Within Meep, on r2SCAN, D019 Fe3Sn (P63/mmc) is found to have a contrast of the mask's dense lines of 96.1 % and a mask's difference in best focus between two pitches of 5.7 nm.
MgPdBi2 (P4/nmm) was studied in Meep, on r2SCAN, where its contrast of the mask's dense lines equals 93.2 % and its mask's difference in best focus between two pitches equals 14.7 nm.
Within Meep, on r2SCAN, tetragonal barium nickel oxide (Ba₃NiO₅) (No. 140) is found to have a contrast of the mask's dense lines of 99.4 % and a mask's difference in best focus between two pitches of 15.4 nm.
Within Meep, on r2SCAN, orthorhombic neodymium rhodium germanide (Nd₃Rh₂Ge₂) (No. 57) is found to have a contrast of the mask's dense lines of 93.9 % and a mask's difference in best focus between two pitches of 8.5 nm.
Within Meep, on r2SCAN, tetragonal Ba-La-Sn compound BaLaSn (No. 139) is found to have a contrast of the mask's dense lines of 93.7 % and a mask's difference in best focus between two pitches of 16.4 nm.
Within Meep, on r2SCAN, IrIn (Pm-3m) is found to have a contrast of the mask's dense lines of 96.9 % and a mask's difference in best focus between two pitches of 5.0 nm.
Within Meep, on r2SCAN+rVV10, monoclinic In₃S₂Se₂ (No. 12) is found to have a contrast of the mask's dense lines of 94.9 % and a mask's difference in best focus between two pitches of 7.1 nm.
Within Meep, on r2SCAN+rVV10, tetragonal Ca-Mg-Bi compound CaMgBi (No. 139) is found to have a contrast of the mask's dense lines of 92.8 % and a mask's difference in best focus between two pitches of 15.1 nm.
Within Meep, on r2SCAN+rVV10, AgAsSe (Pnma) is found to have a contrast of the mask's dense lines of 99.1 % and a mask's difference in best focus between two pitches of 6.4 nm.
hexagonal La-Pt-Sn compound LaPtSn (No. 189) was studied in Meep, on r2SCAN, where its contrast of the mask's dense lines equals 92.6 % and its mask's difference in best focus between two pitches equals 11.8 nm.
Within Meep, on r2SCAN, rhombohedral W-Mo compound W₇Mo (No. 166) is found to have a contrast of the mask's dense lines of 90.4 % and a mask's difference in best focus between two pitches of 11.5 nm.
Within Meep, on r2SCAN, monoclinic Ca-Au compound Ca₄Au (No. 12) is found to have a contrast of the mask's dense lines of 94.8 % and a mask's difference in best focus between two pitches of 14.4 nm.
Within Meep, on r2SCAN with the gap of HSE06, monoclinic strontium copper neptunium sulfide (Sr₂Cu₂NpS₅) (No. 12) is found to have a contrast of the mask's dense lines of 99.9 % and a mask's difference in best focus between two pitches of 9.5 nm.
hexagonal Na-Au-Sn compound Na₂AuSn₃ (No. 194) was studied in Meep, on r2SCAN, where its contrast of the mask's dense lines equals 93.8 % and its mask's difference in best focus between two pitches equals 17.5 nm.
tetragonal manganese rhodium germanide (MnRhGe₄) (No. 140) was studied in Meep, on r2SCAN, where its contrast of the mask's dense lines equals 91.1 % and its mask's difference in best focus between two pitches equals 11.1 nm.
Y2Au2Sn (P42/mnm) was studied in Meep, on r2SCAN, where its contrast of the mask's dense lines equals 95.6 % and its mask's difference in best focus between two pitches equals 8.0 nm.
ScCu4In (F-43m) was studied in Meep, on r2SCAN, where its contrast of the mask's dense lines equals 93.1 % and its mask's difference in best focus between two pitches equals 13.3 nm.
Within Meep, on r2SCAN, LuMoC2 (R-3m) is found to have a contrast of the mask's dense lines of 93.9 % and a mask's difference in best focus between two pitches of 6.9 nm.
orthorhombic Ca-Mg-Zn compound Ca₁₂MgZn₅ (No. 71) was studied in Meep, on r2SCAN, where its contrast of the mask's dense lines equals 95.1 % and its mask's difference in best focus between two pitches equals 18.0 nm.
Within Meep, on r2SCAN, lithiated spinel LiO₂Ti is found to have a contrast of the mask's dense lines of 99.5 % and a mask's difference in best focus between two pitches of 15.4 nm.
orthorhombic CLa₅O₄ (No. 71) was studied in Meep, on r2SCAN, where its contrast of the mask's dense lines equals 100 % and its mask's difference in best focus between two pitches equals 15.2 nm.
Within Meep, on r2SCAN, rhombohedral Fe-Al compound Fe₈Al₃ (No. 166) is found to have a contrast of the mask's dense lines of 97.3 % and a mask's difference in best focus between two pitches of 6.0 nm.
Within Meep, on r2SCAN, orthorhombic Sm-Co-Sn compound Sm₃Co₆Sn₅ (No. 71) is found to have a contrast of the mask's dense lines of 93.0 % and a mask's difference in best focus between two pitches of 8.5 nm.
half-Heusler HoPtSb was studied in Meep, on r2SCAN+rVV10 with the gap of HSE06, where its contrast of the mask's dense lines equals 96.6 % and its mask's difference in best focus between two pitches equals 5.3 nm.
trigonal nickel gallium selenide (NiGa₂Se₄) (No. 164) was studied in Meep, on r2SCAN with the gap of HSE06, where its contrast of the mask's dense lines equals 97.5 % and its mask's difference in best focus between two pitches equals 5.3 nm.
Within Meep, on r2SCAN with the gap of HSE06, K2Cd3GeAs4 (Ibam) is found to have a contrast of the mask's dense lines of 91.9 % and a mask's difference in best focus between two pitches of 11.8 nm.
Within Meep, on r2SCAN, Tb2Mo2C3 (C2/m) is found to have a contrast of the mask's dense lines of 95.0 % and a mask's difference in best focus between two pitches of 7.3 nm.
Sm11Ni4In9 (Cmmm) was studied in Meep, on r2SCAN, where its contrast of the mask's dense lines equals 93.0 % and its mask's difference in best focus between two pitches equals 13.4 nm.
Within Meep, on r2SCAN, Ho2Al2Ge3 (C2/m) is found to have a contrast of the mask's dense lines of 91.4 % and a mask's difference in best focus between two pitches of 13.1 nm.
monoclinic holmium tantalum carbide (Ho₂Ta₂C₃) (No. 12) was studied in Meep, on r2SCAN, where its contrast of the mask's dense lines equals 98.0 % and its mask's difference in best focus between two pitches equals 5.5 nm.
Within Meep, on r2SCAN, MgZr3Tc2 (P4/mmm) is found to have a contrast of the mask's dense lines of 91.4 % and a mask's difference in best focus between two pitches of 13.0 nm.
Within Meep, on r2SCAN, tetragonal B₂Nb₂Ru₅Si (No. 127) is found to have a contrast of the mask's dense lines of 93.8 % and a mask's difference in best focus between two pitches of 7.0 nm.